| Crystal | Space group | Case | Method | Remark | Result |
|---|---|---|---|---|---|
| Zn3Pt2Sr | P6/mmm | Sr_i^0 defect, supercell of 36 atoms | DFT-r2SCAN | - | density of states within about 0.4 eV of the Fermi level 0.388 states/eV per atom |
| NiCo2Ir | - | slab model of the (11-20) surface, t ≈ 8 Å, outermost Co atoms replaced with Pt | DFT-r2SCAN | - | density of states within about 0.2 eV of the Fermi level 0.920 states/eV per atom; spin polarisation near the Fermi level -54.66 %; largest spin moment on one atom 2.102 μB |
| Ga6Ag5Mg | C2/m | - | DFT-PBEsol | without LO-TO splitting | highest zone-center phonon frequency 260 cm⁻¹ |
| SnTiS2Se2 | P-3m1 | v_Se^0 defect, pure-element reservoirs, 54-atom supercell | HSE06+D3(BJ) | doubtful: it includes the strain energy of another functional's geometry | formation energy 2.1 eV |